r²SCAN+D3(BJ) run on ordered CdSe0.5Te0.5 (#156) finished: calculated minimum direct band gap = 0.678 eV